In-for-As substitution near the interface of HfO2 with In-terminated InAs(001) (IF 1, upper cation-terminated (001) InAs face against HfO2, depth 8.2 Å in InAs, NN: 4 In) was studied in HSE06 hybrid DFT (remark: one site in one model; one charge is only metastable; includes a wider rearrangement of the stack; not converged with the cell's size; this method missed its lab check), where its transition level above valence band of InAs (+3/+2) equals -0.26 eV, its transition level below conduction band of InAs (+3/+2) equals 0.51 eV, its transition level above valence band of amorphous HfO2 (+3/+2) equals 2.30 eV and its transition level below conduction band of amorphous HfO2 (+3/+2) equals 3.26 eV. interstitial H near the Al2O3–InAs(001) interface (In-terminated InAs) (0.1 Å into the amorphous Al2O3 from interface 2, the lower cation-terminated (001) face of InAs against Al2O3, bonded to 1 O at charge +1, bonded to 1 O at charge -1) was studied in HSE06 hybrid DFT (remark: one site in one model; one charge is only metastable; includes a wider rearrangement of the stack; the H stays a proton, with its electrons on the stack's own atoms; a charge may be bound only by the small cell; an unsure charge correction; this method missed its lab check), where its transition level above valence band of InAs (+1/0) equals 0.79 eV, its transition level below conduction band of InAs (+1/0) equals -0.55 eV, its transition level above valence band of amorphous Al2O3 (+1/0) equals 2.63 eV, its transition level below conduction band of amorphous Al2O3 (+1/0) equals 2.81 eV, its transition level above valence band of InAs (0/-1) equals 0.76 eV and its transition level below conduction band of InAs (0/-1) equals -0.51 eV.